Within r²SCAN+rVV10, Lu3SbO7 (Cmcm) is found to have a formation energy from the elements of -3.27 eV atom⁻¹. Within the study of adsorption in HSE06 (starting from r²SCAN+rVV10's structures), a MoYB4(211) slab (Pbam) is found to have a H adsorption energy (HSE06) of -1.56 eV.